First-principles data

isolated Ta adatom on Cu(110) under 3% biaxial tensile strain; transition-state theory on r²SCAN+rVV10 (remark: not checked against measurements; the adatom is metastable, as it's lower once it enters or rearranges the surface; the prefactor is assumed, and may be tenfold off); single-path rate of place exchange between adatom and surface atom at 25 °C 8.3e+09 s⁻¹; single-path rate of place exchange between adatom and surface atom at 100 °C 2.5e+10 s⁻¹; single-path rate of place exchange between adatom and surface atom at 250 °C 8.8e+10 s⁻¹